Computed values

Compound & Symmetry & System & Functional & Remark & CBO with respect to ZnSe (DD-RSH-CAM) [eV] & DD-RSH-CAM barrier height Φ$_{h}$ for holes coming from ZnSe [eV] & min(Φ$_{e}$, Φ$_{h}$) for injection from ZnSe (DD-RSH-CAM) [eV] \\
\hline
GaMg$_{2}$AgSe$_{4}$ & I$\bar{4}$2m, #121 & (110)-oriented surface, atoms: as cut, against: ZnSe & band alignment in DD-RSH-CAM (as a correction to r2SCAN) & from the mean of two faces 1.0 eV apart & 0.65 & -0.53 & -0.53 \\